Computed values

Task: estimate the r2SCAN+U result for TlVW2O8 in P-3m1, No. 164.
Answer: occupation n_5d per W atom 3.1, occupied W 5d band centre relative to the VBM -5.34 eV, occupation n_2p per O atom 4.8 and occupied O 2p band centre relative to the VBM -3.92 eV

Q: What does r²SCAN give for BaPd4Al8 in I4/mmm, No. 139?
A: The shortest Pd–Al distance is 2.64 Å, the NN Al–Al separation is 2.66 Å and the shortest Ba–Al distance is 3.18 Å.